formula, system, functional, remark, optical effective mass along a (undoped host with as many electrons in rigid bands) [m_e], optical effective mass along b (undoped host with as many electrons in rigid bands) [m_e], optical effective mass normal to a and b (undoped host with as many electrons in rigid bands) [m_e]
monoclinic β-Ga2O3 (C2/m) with 2.78% of the O atoms replaced by H (1.6×10²¹ cm⁻³), "charge-neutral periodic doping, site bonded to 3 gallium atoms (1 tetrahedral), cell fixed to the undoped r2SCAN lattice, dopant site symmetry m, no spin-orbit interaction", HSE06 on r2SCAN geometries, "this method missed its lab check; another form is close in energy, and other methods may prefer it", 0.482, 0.460, 0.457
β-Ga2O3 (C2/m) with Ge on 4.17% of the Ga sites (1.6×10²¹ cm⁻³), "periodic array of neutral dopants, site beside 4 O, at the undoped r2SCAN lattice, site symmetry m, no spin-orbit coupling", DFT-r2SCAN, "the same calculation in HSE06 missed its lab check; another form is close in energy, and other methods may prefer it", 0.501, 0.479, 0.475
β-Ga2O3 (C2/m) with Nb on 4.17% of the Ga sites (1.6×10²¹ cm⁻³), "periodic array of neutral dopants, site beside 6 O, at the undoped r2SCAN lattice, site symmetry m, no spin-orbit coupling", LAK on r2SCAN geometries, "the same calculation in HSE06 missed its lab check; dopant states pin the Fermi level, so the carrier count is an estimate", 0.367, 0.364, 0.355
"monoclinic Ga2O3 (β phase, C2/m) with a substitutional Cl density of 9.5×10²⁰/cm³ (1.67% of the O lattice sites)", "periodic array of neutral dopants, site beside 3 Ga (1 of them tetrahedral), at the undoped r2SCAN lattice, no spin-orbit coupling", TASK on r2SCAN geometries, the same calculation in HSE06 missed its lab check, 0.456, 0.433, 0.427
monoclinic β-Ga2O3 (C2/m) with 2.78% of the O atoms replaced by Cl (1.6×10²¹ cm⁻³), "charge-neutral periodic doping, site bonded to 3 gallium atoms (1 tetrahedral), cell fixed to the undoped r2SCAN lattice, dopant site symmetry m, no spin-orbit interaction", DFT-r2SCAN, the same calculation in HSE06 missed its lab check, 0.501, 0.479, 0.475
monoclinic β-Ga2O3 (C2/m) with 8.33% of the Ga atoms replaced by Hf (3.2×10²¹ cm⁻³), "neutral dopants periodically arranged on sites with 6-fold oxygen coordination, undoped lattice constants from r2SCAN, SOC omitted", LAK on r2SCAN geometries, the same calculation in HSE06 missed its lab check, 0.614, 0.578, 0.570
β-Ga2O3 (C2/m) with H on 1.11% of the O sites (6.3×10²⁰ cm⁻³), "periodic array of neutral dopants, site beside 3 Ga (1 of them tetrahedral), at the undoped r2SCAN lattice, site symmetry m, no spin-orbit coupling", DFT-r2SCAN, "the same calculation in HSE06 missed its lab check; another form is close in energy, and other methods may prefer it", 0.398, 0.391, 0.382
β-Ga2O3 (C2/m) with Zr on 8.33% of the Ga sites (3.2×10²¹ cm⁻³), "periodic array of neutral dopants, site beside 6 O, at the undoped r2SCAN lattice, no spin-orbit coupling", HSE06 on r2SCAN geometries, this method missed its lab check, 0.591, 0.556, 0.546
monoclinic β-Ga2O3 (C2/m) with 5.56% of the O atoms replaced by Cl (3.2×10²¹ cm⁻³), "periodic array of neutral dopants, site beside 3 Ga (1 of them tetrahedral), at the undoped r2SCAN lattice, no spin-orbit coupling", TASK on r2SCAN geometries, the same calculation in HSE06 missed its lab check, 0.648, 0.576, 0.571